The Sn_As defect in zinc-blende GaAs (charge 0, spin 1/2, about C1 symmetry, nucleus: As with 4 Ga at 2.44 to 2.46 Å, 4.06 Å from the atom with the most spin) was studied in r2SCAN on HSE06 geometries (remark: probably depends on the cell's size; sensitive to the k-mesh; the isotropic part lacks core polarization; in a test radical the isotropic part was over 25% off the all-electron value), where its ⁷⁵As isotropic hyperfine coupling constant a_iso equals 18.0 MHz and its ⁷⁵As anisotropic hyperfine constant b (A∥ = a + 2b) equals 17.7 MHz.